First-principles data

compound, symmetry, theory, result
Hf3ZrO8, P1, DFT (r2SCAN), mean distance from Zr to its 7 nearest neighbours 2.160 Å
ordered Hf0.25Zr0.75O2, #1, DFT (r2SCAN), mean distance from Zr to its 7 nearest neighbours 2.161 Å
ordered Zr0.25Ti0.75Se2, #8, DFT (PBEsol), mean distance from Zr to its 7 nearest neighbours 2.719 Å; mean distance from Ti to its 7 nearest neighbours 2.634 Å